Computed values

* triclinic K3LiMgP14 [P1]: LAK net spin moment 0.00 Bohr magnetons per atom